Simulation summary

Compound	Space group	System	Theory	Remark	Result
rhombohedral IGZO	R3m, No. 160	Bi_Ga	r2SCAN with HSE06 band edges	further charges may be stable	(+2/+1) CTL above the VBM 1.14 eV; (+2/+1) CTL below the CBM 1.87 eV
layered LiVO₂	R3̄m, No. 166	-	r2SCAN0	-	heat of formation -2.85 eV/atom
tetragonal Cs₂AuBr₇	I4/mmm, No. 139	197Au Mössbauer spectrum	r2SCAN+rVV10	-	gold quadrupole splitting Δ 0.53 mm/s; principal EFG component Vzz at the Au site 4.98 ×10²¹ V/m²; ηQ(Au) 0.00
breyite (monocalcium silicate)	P1̄, No. 2	Oᵢ	r2SCAN with HSE06 band edges	-	(+2/+1) CTL above the VBM 0.26 eV
orthorhombic La₂CoAu	Amm2, No. 38	-	r2SCAN meta-GGA	-	size of the Au NMR quadrupolar coupling CQ 207 MHz; highest pure quadrupole resonance frequency of gold 119 MHz
anhydrite (anhydrous calcium sulfate)	Cmcm, No. 63	600 K	r2SCAN meta-GGA	-	frequency ω at which the normalized cumulative κL of 100 nm grains reaches 50% 98 cm-1
orthorhombic Sc₃IrGe₃	Pnma, No. 62	-	r2SCAN meta-GGA	-	principal EFG component Vzz at the Ir site -6.00 ×10²¹ V/m²; ηQ(Ir) 0.45; size of the Ir NMR quadrupolar coupling CQ 118 MHz; highest pure quadrupole resonance frequency of iridium 61.1 MHz
monoclinic Na₂IrH₂F₈	C2/m, No. 12	193Ir Mössbauer spectrum	r2SCAN meta-GGA	-	iridium quadrupole splitting Δ -5.52 mm/s; principal EFG component Vzz at the Ir site -35.8 ×10²¹ V/m²; ηQ(Ir) 0.00
tetragonal HfZrFe₂	P4/mmm, No. 123	-	r2SCAN meta-GGA	-	total magnon bandwidth W_mag 388 meV; maximum spin-wave velocity 74 km s⁻¹
monoclinic Zn₂HfO₄	C2/m, No. 12	-	r2SCAN meta-GGA	-	effective mass of the hole polaron 3.5 mₑ
monoclinic Li₆Ho(BO₃)₃	P2₁/c, No. 14	Mg_Ho, optimal growth conditions for forming the defect	r2SCAN with HSE06 band edges	further charges may be stable	defect formation energy E^f for a mid-gap Fermi level 0.22 eV
orthorhombic CdCr₂SeS₃	Imm2, No. 44	-	r2SCAN with spin–orbit coupling	-	orbital moment μL of Se for b-axis magnetisation 0.004 μ_B
NaYO2	C2/c	electrons	HSE06 with spin–orbit coupling	-	(S²σ/τ)_max at T = 300 K subject to abs(S) ≥ 100 μV/K 6.7 ×10¹⁰ W/(m K² s)
rhombohedral ZnGeAsP	R3m, No. 160	conduction-band electrons	HSE06 with spin–orbit coupling	-	Seebeck coefficient at 300 K and a carrier concentration of 1e+18 cm⁻³ -68 μV/K; Seebeck coefficient at 300 K and a carrier concentration of 1e+19 cm⁻³ -71 μV/K; Seebeck coefficient at 300 K and a carrier concentration of 1e+20 cm⁻³ -70 μV/K
monoclinic Ba₂SrGa₂As₄	C2/m, No. 12	-	r2SCAN with spin–orbit coupling	The undoped crystal's own electrons and holes change the coefficient by 10 μV/K or more up to 10¹⁸ per cm³ at 300 K, up to 10¹⁹ at 600 K and up to 10²⁰ at 900 K, and the second set's often at heavier doping and lower temperature too. Those values hang on the gap, and on giving electrons and holes the same relaxation time. r2SCAN usually makes a gap too narrow. HSE06 gives these bands a gap of 0.44 eV	zero-doping Seebeck coefficient at 300 K in the third most conductive principal direction 104 μV/K; zero-doping Seebeck coefficient at 600 K in the third most conductive principal direction 61 μV/K
triclinic C₁₄H₁₅N₃	P1̄, No. 2	-	r2SCAN+rVV10 shifted to the HSE06 gap	-	coefficient of direct absorption for 589 nm light 11 per μm